Computed values

ordered Hg0.5Zn0.5Te (110) surface (space group I-42d), 6.7 Å film; DFT-HSE06; calculated minimum direct band gap: 1.943 eV
Ba2TlPCl2 (space group P-6m2); DFT (LDA); calculated minimum direct band gap: 0.525 eV